| formula | case | theory | perpendicular kinetic energy E⊥ of GeH at 10.2 fs [eV] | perpendicular kinetic energy E⊥ of GeH at 21.53 fs [eV] | perpendicular kinetic energy E⊥ of GeH at 34.14 fs [eV] | perpendicular kinetic energy E⊥ of GeH at 49.46 fs [eV] | perpendicular kinetic energy E⊥ of GeH at 67.21 fs [eV] | perpendicular kinetic energy E⊥ of GeH at 87.93 fs [eV] |
|---|---|---|---|---|---|---|---|---|
| hydrogen-terminated Si0.5Ge0.5 (100) in the 2×1 reconstruction with singly capped dimer atoms | recoil ejection of GeH from the surface, 9.832 eV of recoil energy imparted along the outward normal to the entire GeH moiety, attached via 3 Ge–Si bonds with its Ge lying 1.49 Å beneath the topmost atom, 1.22 nm² simulation cell, 0 K, single run | r2SCAN molecular dynamics | 8.95 | 6.95 | 4.81 | 3.36 | 2.55 | 1.88 |